Relaxed structures from a DFT study of Ag on Au's site at the 1/2⟨110⟩ 60° dislocation in Au (Fm-3m)

They can include metastable forms and reference structures, such as a clean host or a free molecule. Learned potentials proposed many of the starting structures, and made any amorphous part.

The defect in the dipole's cell (AgAu629), relaxed in PBEsol with the first 423 atoms held:
630
Lattice="43.9403 0 -0.7218 1.2405 28.2963 0.7132 0 0 8.6613" pbc="T T T"
Au 20.598 1.246 -0.286
Au 22.343 3.484 -0.265
Au 42.462 10.467 -0.264
Au 44.093 12.923 -0.321
Au 29.203 5.614 -0.243
Au 34.266 5.583 -0.192
Au 24.117 5.735 -0.234
Au 30.933 7.942 -0.177
Au 25.957 8.037 -0.189
Au 40.888 8.031 -0.162
Au 37.557 10.347 -0.157
Au 39.202 12.779 -0.186
Au 41.219 1.049 -0.068
Au 39.33 5.637 -0.109
Au 35.922 7.942 -0.146
Au 32.637 10.303 -0.128
Au 27.719 10.375 -0.126
Au 42.842 3.41 -0.025
Au 24.541 12.894 -0.036
Au 21.354 15.452 0.074
Au 19.93 20.302 0.224
Au 3.418 10.666 0.269
Au 1.867 8.208 0.388
Au 1.799 15.387 0.369
Au 20.11 27.293 0.397
Au 0.494 5.775 0.713
Au 44.384 24.811 0.692
Au 2.457 1.239 0.805
Au 4.097 3.591 0.917
Au 7.662 1.351 1.085
Au 18.012 1.334 1.193
Au 12.848 1.4 1.218
Au 19.751 3.582 1.217
Au 31.735 5.588 1.218
Au 26.666 5.664 1.198
Au 21.545 5.822 1.233
Au 5.761 5.899 1.224
Au 43.357 8.107 1.224
Au 40.011 10.398 1.245
Au 41.647 12.837 1.196
Au 43.294 15.285 1.17
Au 9.334 3.659 1.262
Au 14.542 3.7 1.284
Au 36.798 5.597 1.295
Au 16.305 5.97 1.303
Au 33.429 7.931 1.283
Au 28.44 7.978 1.257
Au 38.409 7.977 1.301
Au 23.492 8.119 1.263
Au 18.646 8.322 1.307
Au 30.175 10.324 1.317
Au 35.1 10.313 1.308
Au 25.274 10.454 1.323
Au 43.805 1.14 1.448
Au 40.27 3.332 1.357
Au 41.872 5.698 1.374
Au 11.007 5.981 1.366
Au 9.122 8.33 1.445
Au 13.89 8.419 1.369
Au 20.42 10.669 1.357
Au 15.572 10.831 1.417
Au 22.11 13.006 1.426
Au 10.721 10.801 1.496
Au 12.356 13.234 1.533
Au 17.24 13.196 1.471
Au 18.917 15.545 1.533
Au 4.005 22.616 1.545
Au 2.067 27.171 1.468
Au 5.866 10.718 1.619
Au 7.485 13.149 1.627
Au 9.132 15.587 1.625
Au 14.023 15.634 1.564
Au 20.619 17.889 1.6
Au 10.79 18.008 1.618
Au 15.715 18.008 1.606
Au 7.477 20.34 1.625
Au 12.456 20.394 1.639
Au 9.081 22.722 1.625
Au 5.604 24.982 1.56
Au 7.237 27.334 1.633
Au 4.296 8.295 1.67
Au 4.246 15.476 1.737
Au 5.88 17.917 1.686
Au 2.531 20.204 1.712
Au 17.445 20.357 1.665
Au 14.144 22.739 1.703
Au 19.211 22.674 1.725
Au 10.732 25.063 1.705
Au 0.971 10.565 1.813
Au 2.598 13.026 1.765
Au 0.98 17.745 1.847
Au 20.953 24.951 1.775
Au 15.841 25.058 1.786
Au 12.407 27.382 1.825
Au 17.54 27.356 1.858
Au 43.414 27.073 2.108
Au 1.488 3.501 2.22
Au 3.093 5.848 2.314
Au 5.052 1.319 2.366
Au 20.598 1.246 2.601
Au 10.262 1.38 2.627
Au 22.343 3.484 2.622
Au 6.723 3.623 2.591
Au 29.203 5.614 2.644
Au 42.462 10.467 2.623
Au 44.093 12.923 2.566
Au 44.024 20.101 2.555
Au 15.429 1.388 2.66
Au 11.938 3.695 2.737
Au 17.148 3.66 2.698
Au 34.266 5.583 2.695
Au 24.117 5.735 2.653
Au 18.942 5.908 2.709
Au 30.933 7.942 2.711
Au 35.922 7.942 2.741
Au 25.957 8.037 2.698
Au 40.888 8.031 2.725
Au 21.054 8.219 2.725
Au 37.557 10.347 2.73
Au 39.202 12.779 2.701
Au 41.219 1.049 2.819
Au 39.33 5.637 2.779
Au 8.383 5.939 2.796
Au 13.651 5.997 2.784
Au 11.514 8.386 2.846
Au 16.263 8.397 2.781
Au 32.637 10.303 2.759
Au 27.719 10.375 2.761
Au 22.843 10.556 2.78
Au 17.998 10.77 2.828
Au 42.842 3.41 2.863
Au 13.146 10.839 2.897
Au 24.541 12.894 2.851
Au 19.678 13.114 2.891
Au 14.798 13.238 2.943
Au 1.439 22.538 2.922
Au 3.031 24.902 2.941
Au 6.713 8.3 2.967
Au 8.297 10.752 2.992
Au 9.92 13.196 3.019
Au 21.354 15.452 2.961
Au 11.576 15.624 3.033
Au 16.472 15.608 2.99
Au 18.173 17.963 3.049
Au 6.548 22.679 3.028
Au 4.653 27.264 2.984
Au 5.044 13.1 3.134
Au 6.69 15.538 3.118
Au 8.333 17.971 3.086
Au 13.252 18.023 3.052
Au 4.998 20.283 3.091
Au 19.93 20.302 3.111
Au 9.963 20.378 3.069
Au 14.952 20.387 3.098
Au 11.613 22.74 3.112
Au 8.168 25.039 3.072
Au 3.418 10.666 3.156
Au 3.428 17.845 3.199
Au 16.676 22.719 3.165
Au 18.393 25.019 3.232
Au 13.289 25.069 3.204
Au 9.827 27.364 3.191
Au 1.867 8.208 3.275
Au 1.799 15.387 3.256
Au 20.11 27.293 3.284
Au 14.975 27.384 3.3
Au 0.494 5.775 3.6
Au 44.384 24.811 3.579
Au 2.457 1.239 3.692
Au 4.097 3.591 3.804
Au 7.662 1.351 3.972
Au 18.012 1.334 4.08
Au 12.848 1.4 4.105
Au 19.751 3.582 4.104
Au 9.334 3.659 4.149
Au 31.735 5.588 4.105
Au 26.666 5.664 4.085
Au 21.545 5.822 4.12
Au 5.761 5.899 4.111
Au 28.44 7.978 4.144
Au 43.357 8.107 4.111
Au 40.011 10.398 4.132
Au 41.647 12.837 4.083
Au 43.294 15.285 4.057
Au 40.27 3.332 4.244
Au 14.542 3.7 4.171
Au 36.798 5.597 4.182
Au 16.305 5.97 4.191
Au 33.429 7.931 4.17
Au 38.409 7.977 4.188
Au 23.492 8.119 4.15
Au 18.646 8.322 4.194
Au 30.175 10.324 4.204
Au 35.1 10.313 4.195
Au 25.274 10.454 4.21
Au 20.42 10.669 4.245
Au 43.805 1.14 4.335
Au 41.872 5.698 4.261
Au 11.007 5.981 4.253
Au 9.122 8.33 4.332
Au 13.89 8.419 4.257
Au 15.572 10.831 4.304
Au 22.11 13.006 4.313
Au 10.721 10.801 4.383
Au 12.356 13.234 4.42
Au 17.24 13.196 4.358
Au 18.917 15.545 4.42
Au 4.005 22.616 4.433
Au 5.604 24.982 4.447
Au 2.067 27.171 4.355
Au 5.866 10.718 4.506
Au 7.485 13.149 4.514
Au 9.132 15.587 4.512
Au 14.023 15.634 4.451
Au 20.619 17.889 4.487
Au 10.79 18.008 4.505
Au 15.715 18.008 4.493
Au 7.477 20.34 4.512
Au 12.456 20.394 4.526
Au 9.081 22.722 4.512
Au 7.237 27.334 4.52
Au 4.296 8.295 4.557
Au 4.246 15.476 4.624
Au 5.88 17.917 4.573
Au 2.531 20.204 4.599
Au 17.445 20.357 4.552
Au 14.144 22.739 4.59
Au 19.211 22.674 4.612
Au 10.732 25.063 4.592
Au 0.971 10.565 4.7
Au 2.598 13.026 4.652
Au 0.98 17.745 4.734
Au 20.953 24.951 4.662
Au 15.841 25.058 4.673
Au 12.407 27.382 4.712
Au 17.54 27.356 4.746
Au 43.414 27.073 4.996
Au 1.488 3.501 5.107
Au 3.093 5.848 5.201
Au 5.052 1.319 5.253
Au 44.024 20.101 5.442
Au 20.598 1.246 5.488
Au 10.262 1.38 5.514
Au 15.429 1.388 5.547
Au 22.343 3.484 5.51
Au 6.723 3.623 5.478
Au 29.203 5.614 5.531
Au 24.117 5.735 5.54
Au 42.462 10.467 5.51
Au 44.093 12.923 5.453
Au 11.938 3.695 5.624
Au 17.148 3.66 5.586
Au 34.266 5.583 5.582
Au 18.942 5.908 5.596
Au 30.933 7.942 5.598
Au 35.922 7.942 5.628
Au 25.957 8.037 5.586
Au 40.888 8.031 5.612
Au 21.054 8.219 5.612
Au 32.637 10.303 5.647
Au 37.557 10.347 5.617
Au 27.719 10.375 5.648
Au 39.202 12.779 5.588
Au 41.219 1.049 5.706
Au 39.33 5.637 5.666
Au 8.383 5.94 5.683
Au 13.651 5.997 5.671
Au 11.514 8.386 5.733
Au 16.263 8.397 5.668
Au 22.843 10.556 5.667
Au 17.998 10.77 5.715
Au 24.541 12.894 5.738
Au 42.842 3.41 5.75
Au 13.145 10.839 5.784
Au 19.678 13.114 5.778
Au 14.798 13.238 5.83
Au 21.354 15.452 5.848
Au 1.439 22.538 5.809
Au 3.031 24.902 5.828
Au 6.713 8.3 5.855
Au 8.297 10.752 5.879
Au 9.92 13.196 5.906
Au 11.576 15.624 5.92
Au 16.472 15.608 5.877
Au 13.252 18.023 5.939
Au 18.173 17.963 5.936
Au 6.548 22.679 5.916
Au 4.653 27.264 5.871
Au 3.418 10.666 6.043
Au 5.044 13.1 6.021
Au 6.69 15.538 6.005
Au 8.333 17.971 5.973
Au 4.998 20.283 5.978
Au 19.93 20.302 5.998
Au 9.963 20.378 5.956
Au 14.952 20.387 5.985
Au 11.613 22.74 5.999
Au 8.168 25.039 5.959
Au 1.799 15.387 6.143
Au 3.428 17.845 6.086
Au 16.676 22.719 6.052
Au 18.393 25.019 6.119
Au 13.289 25.069 6.091
Au 9.827 27.364 6.078
Au 1.867 8.208 6.162
Au 20.11 27.293 6.171
Au 14.975 27.384 6.187
Au 0.494 5.775 6.487
Au 44.384 24.811 6.466
Au 2.457 1.239 6.579
Au 4.097 3.591 6.692
Au 7.662 1.351 6.859
Au 43.294 15.285 6.944
Au 18.012 1.334 6.968
Au 12.848 1.4 6.992
Au 19.751 3.582 6.991
Au 9.334 3.659 7.037
Au 31.735 5.588 6.992
Au 26.666 5.664 6.973
Au 21.545 5.822 7.007
Au 5.761 5.899 6.998
Au 28.44 7.978 7.031
Au 23.492 8.119 7.038
Au 43.357 8.107 6.999
Au 40.011 10.398 7.019
Au 41.647 12.837 6.971
Au 40.27 3.332 7.131
Au 14.542 3.7 7.058
Au 36.798 5.597 7.069
Au 41.872 5.698 7.149
Au 11.007 5.981 7.14
Au 16.305 5.97 7.078
Au 33.429 7.931 7.057
Au 38.409 7.977 7.075
Au 18.646 8.322 7.081
Au 13.89 8.419 7.144
Au 30.175 10.324 7.091
Au 35.1 10.313 7.083
Au 25.274 10.454 7.098
Au 20.42 10.669 7.131
Au 43.805 1.14 7.223
Au 9.122 8.33 7.219
Au 15.572 10.831 7.191
Au 22.11 13.006 7.2
Au 17.24 13.196 7.245
Au 2.067 27.171 7.242
Au 10.721 10.801 7.27
Au 12.356 13.234 7.307
Au 18.917 15.545 7.307
Au 14.023 15.634 7.338
Au 4.005 22.616 7.32
Au 5.604 24.982 7.334
Au 4.296 8.295 7.444
Au 5.866 10.718 7.393
Au 7.485 13.149 7.402
Au 9.132 15.587 7.399
Au 20.619 17.889 7.374
Au 10.79 18.008 7.392
Au 15.715 18.008 7.38
Au 7.477 20.34 7.399
Au 12.456 20.394 7.413
Au 17.445 20.357 7.439
Au 9.081 22.722 7.399
Au 7.237 27.334 7.407
Au 2.598 13.026 7.539
Au 4.246 15.476 7.511
Au 5.88 17.917 7.461
Au 2.531 20.204 7.486
Au 14.144 22.739 7.477
Au 19.211 22.674 7.499
Au 20.953 24.951 7.549
Au 10.732 25.063 7.479
Au 0.971 10.565 7.586
Au 0.98 17.745 7.621
Au 15.841 25.058 7.56
Au 12.407 27.382 7.599
Au 17.54 27.356 7.633
Au 43.414 27.073 7.883
Au 1.488 3.502 7.994
Au 5.052 1.319 8.14
Au 3.093 5.848 8.088
Au 44.024 20.101 8.33
Au 10.262 1.38 8.401
Au 15.429 1.388 8.434
Au 6.723 3.623 8.365
Au 11.938 3.695 8.511
Au 17.148 3.66 8.472
Au 18.942 5.908 8.483
Au 21.054 8.219 8.499
Au 8.383 5.939 8.569
Au 13.651 5.997 8.558
Au 11.514 8.386 8.62
Au 16.263 8.397 8.555
Au 22.843 10.556 8.554
Au 17.998 10.77 8.602
Au 6.713 8.3 8.741
Au 13.146 10.839 8.671
Au 19.678 13.114 8.665
Au 14.798 13.238 8.717
Au 1.439 22.538 8.695
Au 3.031 24.902 8.715
Au 8.297 10.752 8.766
Au 9.92 13.196 8.793
Au 11.576 15.624 8.807
Au 16.472 15.608 8.764
Au 13.252 18.023 8.826
Au 18.173 17.963 8.823
Au 9.963 20.378 8.843
Au 6.548 22.679 8.802
Au 8.168 25.039 8.846
Au 4.653 27.264 8.757
Au 5.044 13.1 8.908
Au 6.69 15.538 8.892
Au 8.333 17.971 8.86
Au 4.998 20.283 8.865
Au 14.952 20.387 8.872
Au 11.613 22.74 8.886
Au 16.676 22.719 8.939
Au 3.428 17.845 8.973
Au 18.393 25.019 9.006
Au 13.289 25.069 8.977
Au 9.827 27.364 8.965
Au 14.975 27.384 9.074
Au 30.898 0.944 -0.378
Au 25.763 1.046 -0.359
Au 36.047 0.958 -0.276
Au 27.482 3.317 -0.308
Au 32.586 3.255 -0.283
Au 37.708 3.28 -0.155
Au 40.848 15.215 -0.2
Au 42.472 17.647 -0.218
Au 29.421 12.728 -0.065
Au 34.317 12.698 -0.105
Au 35.975 15.124 -0.089
Au 37.596 17.569 -0.061
Au 31.096 15.093 -0.015
Au 26.217 15.231 0.035
Au 32.75 17.486 0.032
Au 39.178 20.023 -0.029
Au 27.9 17.575 0.098
Au 23.053 17.79 0.144
Au 29.645 19.946 0.143
Au 34.374 19.945 0.084
Ag 32.227 22.314 0.145
Au 37.486 22.382 0.123
Au 24.842 20.127 0.2
Au 26.929 22.434 0.218
Au 33.925 24.624 0.186
Au 28.728 24.674 0.226
Au 21.758 22.606 0.272
Au 39.147 24.696 0.32
Au 23.528 24.861 0.303
Au 30.444 26.943 0.263
Au 35.611 26.944 0.291
Au 25.273 27.097 0.325
Au 40.818 26.998 0.545
Au 42.775 22.468 0.582
Au 33.466 0.941 1.094
Au 28.333 0.978 1.065
Au 23.183 1.143 1.117
Au 30.035 3.273 1.137
Au 35.143 3.259 1.213
Au 24.92 3.39 1.151
Au 38.635 0.983 1.281
Au 36.761 12.733 1.305
Au 38.408 15.17 1.304
Au 40.026 17.601 1.316
Au 41.595 20.023 1.275
Au 31.869 12.693 1.362
Au 26.977 12.796 1.392
Au 33.538 15.089 1.395
Au 35.174 17.521 1.432
Au 28.653 15.143 1.455
Au 23.785 15.341 1.499
Au 30.323 17.501 1.51
Au 36.77 19.992 1.486
Au 25.477 17.677 1.568
Au 32.007 19.902 1.563
Au 27.254 20.023 1.617
Au 34.862 22.345 1.561
Au 29.57 22.364 1.619
Au 31.33 24.624 1.635
Au 22.399 20.224 1.66
Au 40.11 22.419 1.681
Au 24.326 22.522 1.693
Au 36.535 24.662 1.656
Au 26.12 24.76 1.709
Au 33.023 26.925 1.703
Au 27.86 27.003 1.731
Au 38.206 26.968 1.828
Au 22.688 27.201 1.808
Au 41.772 24.726 1.988
Au 30.898 0.944 2.509
Au 25.762 1.047 2.528
Au 36.043 0.955 2.611
Au 27.482 3.318 2.578
Au 32.586 3.256 2.604
Au 37.707 3.279 2.732
Au 40.848 15.215 2.687
Au 42.472 17.647 2.669
Au 29.42 12.728 2.822
Au 34.317 12.697 2.781
Au 35.974 15.124 2.798
Au 37.596 17.569 2.826
Au 31.096 15.092 2.872
Au 26.217 15.231 2.922
Au 32.752 17.478 2.921
Au 39.178 20.022 2.857
Au 27.898 17.573 2.985
Au 23.052 17.79 3.031
Au 29.637 19.94 3.033
Au 34.382 19.936 2.969
Au 32.21 22.328 3.024
Au 37.491 22.382 3.013
Au 24.842 20.126 3.086
Au 26.922 22.433 3.105
Au 33.925 24.624 3.07
Au 28.72 24.676 3.113
Au 21.756 22.605 3.159
Au 39.146 24.697 3.208
Au 23.527 24.86 3.19
Au 30.44 26.947 3.153
Au 35.605 26.938 3.178
Au 25.272 27.097 3.211
Au 40.818 26.998 3.433
Au 42.775 22.468 3.469
Au 33.465 0.94 3.981
Au 28.331 0.982 3.952
Au 23.184 1.142 4.004
Au 30.036 3.273 4.024
Au 24.92 3.39 4.038
Au 35.143 3.259 4.099
Au 38.634 0.983 4.168
Au 31.869 12.692 4.249
Au 36.761 12.732 4.191
Au 38.409 15.17 4.191
Au 40.025 17.601 4.203
Au 41.595 20.023 4.162
Au 26.977 12.796 4.279
Au 28.653 15.142 4.342
Au 33.539 15.082 4.282
Au 35.175 17.52 4.32
Au 23.785 15.341 4.386
Au 30.323 17.501 4.398
Au 32.011 19.905 4.445
Au 36.771 19.992 4.374
Au 34.857 22.341 4.447
Au 25.477 17.678 4.455
Au 27.252 20.022 4.505
Au 22.398 20.224 4.548
Au 29.553 22.365 4.508
Au 31.322 24.628 4.526
Au 36.53 24.659 4.544
Au 40.112 22.419 4.569
Au 24.321 22.521 4.58
Au 26.117 24.761 4.596
Au 33.021 26.923 4.59
Au 27.858 27.006 4.618
Au 38.205 26.967 4.715
Au 22.688 27.201 4.695
Au 41.773 24.726 4.876
Au 30.898 0.944 5.396
Au 25.763 1.047 5.416
Au 36.044 0.955 5.497
Au 27.482 3.318 5.466
Au 32.587 3.255 5.491
Au 37.706 3.279 5.618
Au 40.848 15.215 5.574
Au 42.472 17.647 5.555
Au 29.421 12.727 5.709
Au 34.317 12.696 5.67
Au 35.975 15.123 5.685
Au 37.596 17.569 5.714
Au 39.178 20.023 5.745
Au 31.095 15.09 5.76
Au 26.217 15.231 5.809
Au 32.751 17.477 5.803
Au 27.899 17.572 5.872
Au 23.053 17.791 5.919
Au 29.637 19.939 5.918
Au 34.382 19.935 5.859
Au 32.202 22.327 5.925
Au 37.49 22.382 5.897
Au 24.841 20.127 5.975
Au 26.919 22.433 5.99
Au 21.757 22.606 6.047
Au 33.923 24.624 5.961
Au 28.72 24.678 5.999
Au 30.44 26.947 6.037
Au 39.147 24.697 6.094
Au 23.528 24.86 6.078
Au 35.604 26.938 6.065
Au 25.273 27.097 6.1
Au 40.818 26.998 6.32
Au 42.774 22.467 6.356
Au 28.333 0.978 6.84
Au 33.466 0.941 6.868
Au 23.184 1.143 6.892
Au 30.035 3.273 6.911
Au 24.921 3.39 6.925
Au 35.143 3.259 6.987
Au 41.595 20.023 7.049
Au 38.634 0.983 7.055
Au 31.869 12.693 7.137
Au 36.761 12.732 7.079
Au 38.409 15.169 7.078
Au 40.026 17.601 7.09
Au 26.977 12.796 7.166
Au 28.653 15.142 7.23
Au 33.538 15.088 7.17
Au 35.174 17.52 7.208
Au 23.785 15.342 7.273
Au 30.322 17.5 7.285
Au 25.477 17.679 7.342
Au 32.01 19.9 7.328
Au 36.77 19.992 7.263
Au 34.854 22.345 7.332
Au 27.254 20.023 7.393
Au 22.399 20.225 7.435
Au 29.563 22.367 7.392
Au 31.332 24.622 7.418
Au 36.534 24.661 7.431
Au 40.109 22.42 7.456
Au 24.326 22.522 7.468
Au 26.121 24.761 7.484
Au 33.022 26.924 7.478
Au 27.861 27.003 7.506
Au 38.207 26.968 7.602
Au 22.688 27.201 7.582
Au 41.773 24.726 7.763
